PBEsol run on CoSi3Zr3 (C2/m, no. 12) finished: DOS within ~0.4 eV of EF = 0.548 states/eV per atom
AM05 run on B6MgSc2 (P6/mmm, no. 191) finished: DOS within ~0.4 eV of EF = 0.247 states/eV per atom
HSE06 run on AgCl3Co, neutral vacant silver site (Va_Ag) in a sheet, 20-atom cell (remark: not the ground state) finished: computed largest energy gap near the Fermi level = 2.348 eV, computed ε(lowest unoccupied) − ε(highest occupied) = 0.000 eV, net spin magnetisation per cell = 13 μ_B, largest local spin magnetic moment μ_spin = 2.562 μ_B
HSE06 run on B4Mn (010) (Pnnm, no. 58), 13.3 Å film (remark: doubtful: it includes the strain energy of another functional's geometry) finished: γ_surf = 4.09 J/m2
OFR2 run on Ge4Ni4Sc3 (Immm, no. 71), silicon replacing germanium (Si_Ge) (9-fold site), 1 in 12 (remark: doubtful: it includes the strain energy of another functional's geometry) finished: ΔE_sub = -0.04 eV
r2SCAN run on Ag7Al8Ni (Pm-3m, no. 221) (remark: doubtful: the cell and its end members may not have kept one structure) finished: ΔH_mix relative to NiAl (Pm-3m) and AgAl (Pm-3m) = 7.172 meV/atom
HISS run on Cl6Cs2Ru (110) (Fm-3m, no. 225), 3.6 Å film finished: E_vac − E_VBM = 7.60 eV
PBEsol run on PtCu2 (I41/amd), (001) surface, 16.7 Å film finished: γ_surf = 2.05 J/m2
HSE06 run on Nb6Zn7 (R-3m), In substituting for Zn (6-fold site), 1 in 28 finished: DOS within ~0.4 eV of EF = 0.415 states/eV per atom
PBEsol run on F6Mg2Pb (P-31m, no. 162) (remark: doubtful) finished: reciprocal of the direction-averaged inverse hole effective mass = 1.202 m_e
HSE06 run on BaN6 (010) (P21/m, no. 11), 10.8 Å film finished: computed min. direct gap = 5.004 eV
r2SCAN run on orthorhombic BaSi2, copper replacing silicon (Cu_Si) (site 2 of 3), 1 in 16 (remark: doubtful) finished: net spin magnetisation per cell = 0.424 μ_B, largest local spin magnetic moment μ_spin = 0.032 μ_B
r2SCAN run on La2Mg3Zn3 (R3m, no. 160), nickel replacing zinc (Ni_Zn) (site 1 of 3), 1 in 12 finished: DOS within ~0.4 eV of EF = 0.435 states/eV per atom
PBEsol run on STeZn2 (Cm, no. 8), neutral vacant zinc site (Va_Zn) (site 5 of 6), 36-atom cell finished: net spin magnetisation per cell = 0.071 μ_B, largest local spin magnetic moment μ_spin = 0.061 μ_B
HSEsol run on SrHN (Pnma), (010) surface, 9.7 Å film finished: computed band gap = 1.89 eV
SevenNet-0+D3(BJ) (machine-learned potential) run on Te4O6ClF3 (P1) finished: E_form = -1.37 eV per atom
SCAN+rVV10 run on Ti3Pt (Pm-3n) finished: DOS within ~0.4 eV of EF = 1.149 states/eV per atom
SevenNet-l3i5 (machine-learned potential) run on D022 TaAl3 (I4/mmm), Pb substituting for Al (site 1 of 2), 1 in 27 finished: ΔE_sub = 1.80 eV
HSE06 run on Nb3Ta5 (110) (P4/mmm, no. 123), 11.6 Å film finished: computed band gap = 0.00 eV
r2SCAN run on Cd2SSe2Zn (11-20) (P3m1, no. 156), 4.1 Å film finished: E_vac − E_VBM = 6.11 eV
r2SCAN run on MgCdSeTe (Cc) finished: reciprocal of the direction-averaged inverse hole effective mass = 0.399 m_e
PBEsol run on GaInPSb (11-20) (P3m1, no. 156), 4.2 Å film finished: mean distance to the closest neighbouring atom = 2.431 Å, film thickness (nucleus to nucleus) = 3.216 Å, minimum distance between any two atoms = 2.296 Å
SevenNet-0 (machine-learned potential) run on CuLi5O4 (100) (P-1, no. 2), 9.9 Å film finished: γ_surf = 0.49 J/m2
r²SCAN+rVV10 run on CoPS (Pmn21), neutral Co-on-S antisite, 24-atom cell finished: net spin magnetisation per cell = 3 μ_B, largest local spin magnetic moment μ_spin = 2.086 μ_B
PBEsol run on CdGeHgP4Si (I-4, no. 82) finished: reciprocal of the direction-averaged inverse hole effective mass = 0.210 m_e, Hill shear modulus = 39.65 GPa, Hill Young's modulus EH = 101.9 GPa, C11 = 117.3 GPa, C12 = 59.60 GPa, C13 = 62.37 GPa
PBEsol run on Hf6VSb2 (P-62m) finished: DOS within ~0.4 eV of EF = 0.765 states/eV per atom, Hill shear modulus = 45.30 GPa, Hill Young's modulus EH = 121.0 GPa, C11 = 173.0 GPa, C12 = 124.2 GPa, C13 = 88.44 GPa
PBEsol run on CdMgTe3Zn (Imm2, no. 44) finished: reciprocal of the direction-averaged inverse hole effective mass = 0.256 m_e, Hill shear modulus = 15.27 GPa, Hill Young's modulus EH = 40.85 GPa, Voigt-Reuss-Hill Poisson ratio ν_VRH = 0.338, polycrystalline P-wave velocity = 3.496 km/s
r2SCAN run on TiRuRhAl (F-43m), Si substituting for Al, 1 in 8 finished: DOS within ~0.4 eV of EF = 0.349 states/eV per atom
PBEsol run on CoFeSb2Ti2 (11-20) (R3m, no. 160), 4.1 Å film finished: mean distance to the closest neighbouring atom = 2.207 Å, film thickness (nucleus to nucleus) = 2.566 Å, minimum distance between any two atoms = 1.990 Å
r²SCAN+rVV10 run on CoPtSe4 (P2/m) finished: mean atomic volume = 19.1 Å^3/atom
r²SCAN+SOC run on LaMgPd2 (R-3m, no. 166), neutral vacant palladium site (Va_Pd), 64-atom cell, from the pure elements (remark: doubtful: it includes the strain energy of another functional's geometry) finished: defect formation enthalpy ΔHf = 1.47 eV
r2SCAN run on Ta4Nb2TiC7 (Cm), neutral C vacancy (site 7 of 7), 42-atom cell finished: mean outward NN displacement Δr around the defect = 0.099 Å, maximum host-atom displacement = 0.108 Å